Calculated properties

When the (100) surface of Ca2GeO4 (Pnma) is calculated with r2SCAN, the E_vac − E_VBM is 4.77 eV.
When Ga2V3O8(11-20) surface (P63mc, hexagonal) is calculated with r2SCAN, the E_vac − E_VBM is 4.76 eV.
When ordered Ga1.75Al0.25O3(110) surface (P-1, triclinic) is calculated with r2SCAN, the E_vac − E_VBM is 7.25 eV.
When Li2BeGeO4(100) surface (I-4, tetragonal) is calculated with r2SCAN, the E_vac − E_VBM is 7.54 eV.
We ran r2SCAN+rVV10 on ordered Cd0.6Zn0.4Te0.2Se0.8(100) surface (Imm2, orthorhombic) and found that its E_vac − E_VBM is 5.89 eV.
When the (110) surface of chalcopyrite AgInSe2 (I-42d) is calculated with r2SCAN, the E_vac − E_VBM is 5.84 eV.
We ran r2SCAN on monoclinic gallium(III) sulfide(010) surface (Cc, monoclinic) and found that its E_vac − E_VBM is 6.31 eV.
When Ba4Al2Te2S5(100) surface (P4/mbm, tetragonal) is calculated with r2SCAN, the E_vac − E_VBM is 5.04 eV.
We ran r2SCAN+U+rVV10 on Hf2WO6(13-2) surface (C2/m, monoclinic) and found that its E_vac − E_VBM is 5.25 eV.
When LuGaN2(100) surface (Pna21, orthorhombic) is calculated with r2SCAN, the E_vac − E_VBM is 4.02 eV.
When SnGeS3(100) surface (P21/c, monoclinic) is calculated with r2SCAN+rVV10, the E_vac − E_VBM is 5.65 eV.
When the (100) surface of Ni4Nb2O9 (Pbcn) is calculated with r2SCAN+U+rVV10, the E_vac − E_VBM is 6.01 eV.
When n = 2 Ruddlesden–Popper Sr3Ti2O7(001) surface is calculated with r2SCAN+rVV10, the E_vac − E_VBM is 4.10 eV.
We ran r2SCAN+rVV10 on Mg3Se2S(010) surface (Cc, monoclinic) and found that its E_vac − E_VBM is 6.41 eV.
We ran r2SCAN+rVV10 on Ag2HgSnSe2S2(100) surface (C2, monoclinic) and found that its E_vac − E_VBM is 5.40 eV.
When ordered Cd0.2Zn0.8S(11-20) surface (P3m1, trigonal) is calculated with r2SCAN, the E_vac − E_VBM is 6.27 eV.
We ran r2SCAN on the (01-12) surface of Mg3WO6 (R-3) and found that its E_vac − E_VBM is 6.25 eV.
We ran r2SCAN on AgC3O5N5(011) surface (P21/c, monoclinic) and found that its E_vac − E_VBM is 6.92 eV.
We ran r2SCAN on NaSr3NbO6(11-20) surface (R-3c, rhombohedral) and found that its E_vac − E_VBM is 3.81 eV.
When the (011) surface of SrAu2SnS4 (C2221) is calculated with r2SCAN, the E_vac − E_VBM is 5.88 eV.
When CaY2Te4(111) surface (P2/m, monoclinic) is calculated with r2SCAN, the E_vac − E_VBM is 5.24 eV.
We ran r2SCAN+rVV10 on MgAl2GeN4(010) surface (Pmn21, orthorhombic) and found that its E_vac − E_VBM is 4.95 eV.
When the (10-1) surface of CaGa2O4 (P21) is calculated with r2SCAN, the E_vac − E_VBM is 6.77 eV.
We ran r2SCAN+rVV10 on the (11-20) surface of Cd4ZnTe5 (R3m) and found that its E_vac − E_VBM is 5.51 eV.